Fe7Co2Al3 [Immm], Immm order with 67% unlike pairs
functional: DFT-HSE06
computed electronic band gap: 0.0 eV

Nb-Co compound NbCo3 [Fm-3m], with the lattice vectors of NbCu3
functional: DFT-PBEsol
computed electronic band gap: 0.0 eV